[r2SCAN+rVV10] indium monoselenide (space group R-3m): mass density = 5.44 g/cm3, decomposition energy ΔEd (compound minus competing phases) = -38 meV/atom, cohesive energy per atom = 3.32 eV atom⁻¹ [experiment: InSe (phase not stated): density 5.55 g/cm³]
[DFT (r2SCAN)] TaMo5 (space group C2/m): shear modulus μ = 119 GPa, elastic modulus = 310 GPa
[hybrid DFT (HSE06)] NaB3 (space group P4/mbm): theoretical electronic band gap = 1.62 eV
[DFT (r2SCAN)] SmRhH3 (space group Cmcm) (remark: 4f moments left out): net magnetization = 0.00 Bohr magnetons per atom
[DFT (r2SCAN)] rocksalt cadmium sulfide, anion: S: hydrolysis energy (forming H2S) = 0.53 eV per H₂O
[DFT (r2SCAN)] orthorhombic silver chromate: mass density = 5.74 g/cm3, decomposition energy ΔEd (compound minus competing phases) = -54 meV/atom, cohesive energy per atom = 4.11 eV atom⁻¹ [experiment: density 5.625 g/cm³ (orthorhombic)]
[DFT (r2SCAN)] Sm2PdGa3 (space group Cm): heat of formation = -0.84 eV atom⁻¹
[DFT (r2SCAN)] CaAuO2 (space group C2/m): net magnetization = 0.00 Bohr magnetons per atom
[r2SCAN+rVV10] Tl2Cu2SnTe4 (space group Ibam): mass density = 7.22 g/cm3, decomposition energy ΔEd (compound minus competing phases) = 54 meV/atom, cohesive energy per atom = 3.10 eV atom⁻¹, DOS(EF) = 0.23 per eV per atom
[DFT (r2SCAN)] Li3LaP2(0001) (space group P-3m1): surface energy = 0.63 J/m²
[hybrid DFT (HSE06)] perovskite potassium zinc fluoride (space group Pm-3m): theoretical direct gap Eg^dir = 8.07 eV
[DFT (r2SCAN)] HfSn3O8 (space group P2): heat of formation = -2.32 eV atom⁻¹